Calculated properties

| Crystal | System | Theory | Remark | Result |
|---|---|---|---|---|
| non-crystalline Ga-Zn oxide of metal composition Ga:Zn = 2:1 | O atom (bonded to 4 Ga; 2.86 Å from the defect) at an O vacancy holding one H (charge -1; as H on metal; the missing O was bonded to 2 Ga and 1 Zn; nearest metals Ga at 1.8 Å, Ga at 1.9 Å, Ga at 3.1 Å, Ga at 3.1 Å and Zn at 3.3 Å) | LAK on r²SCAN geometries | such values missed their lab check; a learned potential made the glass; metals trap two of the electrons | quadrupole coupling C_Q of ¹⁷O -1.86 MHz |
| non-crystalline In-Ga oxide of metal composition In:Ga = 1:2 | O atom (bonded to 3 Ga at 1.89 to 1.94 Å), melt-quench model no. 5, without defects | r²SCAN with semicore states | such values missed their lab check; a learned potential made the glass | quadrupole coupling C_Q of ¹⁷O 3.30 MHz |
| amorphous Ga2O3 | O atom (bonded to 3 Ga; 2.85 Å from the defect) at interstitial H (charge -1; as a hydroxyl; nearest metals Ga at 2.4 Å, Ga at 2.6 Å, Ga at 2.6 Å, Ga at 2.7 Å and Ga at 2.8 Å) | LAK on r²SCAN geometries | such values missed their lab check; a learned potential made the glass; metals trap two of the electrons; includes a lasting rearrangement of the glass | quadrupole coupling C_Q of ¹⁷O 4.84 MHz |
| amorphous indium gallium zinc oxide with an atomic ratio of In:Ga:Zn = 3:2:1 | O atom (bonded to 3 In and 1 Zn; 3.76 Å from the defect) at an O vacancy with one H 2.9 Å away (charge -1; as H on metal; the missing O was bonded to 1 In, 1 Ga and 2 Zn; the metals nearest to the vacant site are Ga at 1.7 Å, In at 1.9 Å, Zn at 2.2 Å, Zn at 2.3 Å and In at 3.6 Å) | DFT (r2SCAN) | such values missed their lab check; a learned potential made the glass; it may ionize in a larger cell; metals trap two of the electrons, and in HSE06 such forms are almost never as stable as charge +1 | quadrupole coupling C_Q of ¹⁷O 2.68 MHz; field-gradient asymmetry η 0.79 |
| amorphous indium gallium zinc oxide with an atomic ratio of In:Ga:Zn = 3:1:1 | O atom (bonded to 2 In, 1 Ga and 1 Zn; 2.62 Å from the defect) at an O vacancy holding two H (charge +2; as one H on metal and a hydroxyl; the missing O was bonded to 1 In and 2 Ga; nearest metals Ga at 1.9 Å, Ga at 2.2 Å, In at 2.8 Å, In at 3.4 Å and In at 3.5 Å) | LAK on r²SCAN geometries | such values missed their lab check; a learned potential made the glass | quadrupole coupling C_Q of ¹⁷O -2.56 MHz |
| amorphous indium gallium zinc oxide with an atomic ratio of In:Ga:Zn = 1:4:1 | O atom (bonded to 1 In, 1 Ga and 1 Zn; 2.64 Å from the defect) at an O vacancy holding two H (charge 0; as two H on metals; the missing O was bonded to 1 In, 1 Ga and 2 Zn; nearest metals Zn at 1.9 Å, Zn at 2.0 Å, In at 2.2 Å, Ga at 2.3 Å and Ga at 3.6 Å) | LAK on r²SCAN geometries | such values missed their lab check; a learned potential made the glass; includes a lasting rearrangement of the glass | quadrupole coupling C_Q of ¹⁷O 3.69 MHz |
| non-crystalline In-Ga oxide of metal composition In:Ga = 1:5 | O atom (bonded to 1 In and 3 Ga; 2.82 Å from the defect) at an O vacancy (charge 0; the missing O was bonded to 3 Ga; nearest metals Ga at 1.5 Å, Ga at 2.0 Å, Ga at 2.1 Å, In at 3.5 Å and Ga at 3.7 Å) | LAK on r²SCAN geometries | such values missed their lab check; a learned potential made the glass | quadrupole coupling C_Q of ¹⁷O 4.08 MHz |
| amorphous Ga-Zn oxide (Ga:Zn = 5:1) | O atom (bonded to 2 Ga and 1 Zn; 2.89 Å from the defect) at interstitial H (charge -1; as H on metal; nearest metals Ga at 1.7 Å, Zn at 1.7 Å, Ga at 3.0 Å, Ga at 3.1 Å and Ga at 3.2 Å) | LAK on r²SCAN geometries | such values missed their lab check; a learned potential made the glass; usually not the lowest form at this charge; includes a lasting rearrangement of the glass | quadrupole coupling C_Q of ¹⁷O 4.78 MHz |